Computed values

crystal; space group; system; functional; remark; initial-state part of the Be 1s shift (relative to the perfect crystal) [eV]; final-state (screening) part of the Be 1s shift (relative to the perfect crystal) [eV]
wurtzite beryllium oxide; #186; vacant O site neighboring a vacant Be site, charge -2, atom: Be with 3 O at 1.69 to 1.71 Å, 1.5 Å from the defect; r2SCAN ΔSCF; "such values missed their lab check, which had only other elements; functionals differ on Be's initial-state shifts"; -1.16; -0.89